CsBaBi2Nb3O12 (R32) was studied in DFT (PBEsol), where its ΔH_f equals -2.32 eV atom⁻¹.

Within DFT (r2SCAN), hexagonal strontium zirconium nitride Sr2Zr3N5 (P63/mmc) is found to have a specific surface energy of the easiest face in its most favourable termination of 1.25 J/m^2 and a WF of the most easily formed facet in its most stable termination of 2.88 eV.